{"formula": "InN(0001) with co-adsorbed H on surrounding sites", "case": "reaction NH3(g) + C2H5* → NH2* + C2H6(g) (exchange with a surface group; the molecule's H atom bonds to the surface group's C atom, and the rest of the molecule stays on the surface) at a surface In atom, 3/4 ML H, with an H-terminated In neighbour, 1.30 nm² supercell", "xc": "r2SCAN+rVV10", "q_Bader of the reacting C atom at the TS [e]": -0.37, "q_Bader of the reacting N atom at the TS [e]": -1.21, "q_Bader of the reacting H atom at the TS [e]": 0.34}